Calculated properties

With r2SCAN+rVV10, we obtain for the tungsten(111) surface (d$_{slab}$ = 7.3 Å) a density of states within about 0.2 eV of the Fermi level of 0.900 states/eV per atom.
Calculations on TiWN in P3m1 with LDA yield a density of states within about 0.2 eV of the Fermi level of 0.422 states/eV per atom and a mean Fermi velocity of 5.255 10⁵ m/s.
With PBEsol, we obtain for a (001) film of ZrC (about 12 Å thick, with Ta for the outermost Zr) a density of states within about 0.2 eV of the Fermi level of 0.165 states/eV per atom.
Calculations on In$_2$AsBi in P4mm with PBEsol+D3 yield a density of states within about 0.2 eV of the Fermi level of 0.267 states/eV per atom and a mean Fermi velocity of 5.432 10⁵ m/s.
Calculations on β-tin in I4$_1$/amd with LDA (VWN) yield a density of states within about 0.2 eV of the Fermi level of 0.509 states/eV per atom and a mean Fermi velocity of 12.28 10⁵ m/s.
Calculations on the TiPtSi$_2$(100) surface in Pmn2$_1$ (d$_{slab}$ = 8.1 Å) with optB88-vdW yield a density of states within about 0.2 eV of the Fermi level of 0.479 states/eV per atom.
Calculations on MoGeSi in I4mm with PBE yield a density of states within about 0.2 eV of the Fermi level of 0.136 states/eV per atom, a shear modulus (Hill average) of 148.9 GPa, a Young's modulus (Hill average) of 350.4 GPa, an elastic constant C11 of 337.8 GPa, an elastic constant C12 of 111.4 GPa and an elastic constant C13 of 85.39 GPa.
With LDA, we obtain for the NiAl$_2$(100) surface in C2/m (d$_{slab}$ = 12.6 Å) a density of states within about 0.2 eV of the Fermi level of 0.460 states/eV per atom.
Calculations on TiGeSi in Fdd2 with r²SCAN yield a density of states within about 0.2 eV of the Fermi level of 0.341 states/eV per atom.
With LDA, we obtain for FeNiB$_2$ in Pmc2$_1$ (remark: doubtful) a density of states within about 0.2 eV of the Fermi level of 0.243 states/eV per atom.
With PBEsol+U, we obtain for praseodymium in P6$_3$/mmc a density of states within about 0.2 eV of the Fermi level of 1.504 states/eV per atom, a mean Fermi velocity of 3.566 10⁵ m/s, a spin polarisation near the Fermi level of 0.67 % and a largest spin moment on one atom of 2.146 μB. In the lab, Pr (α-dcph, P63/mmc) shows an ordered moment of 0.36 μB (for Pr).
Calculations on ZrTiSe4 in P2/m with r²SCAN yield a density of states within about 0.2 eV of the Fermi level of 0.126 states/eV per atom.
Calculations on the gamma-molybdenum monocarbide(11$\bar{2}$0) surface (d$_{slab}$ = 10.1 Å) with PBEsol yield a density of states within about 0.2 eV of the Fermi level of 0.442 states/eV per atom.
With LDA, we obtain for the FeB-type zirconium monosilicide(001) surface (d$_{slab}$ = 5.3 Å) a density of states within about 0.2 eV of the Fermi level of 1.057 states/eV per atom.
With LDA, we obtain for the MgCuSn(110) surface in F$\bar{4}$3m (d$_{slab}$ = 6.5 Å) (remark: doubtful) a density of states within about 0.2 eV of the Fermi level of 0.415 states/eV per atom.
With PBE, we obtain for the C11b tungsten disilicide(100) surface (d$_{slab}$ = 4.8 Å) a density of states within about 0.2 eV of the Fermi level of 0.863 states/eV per atom.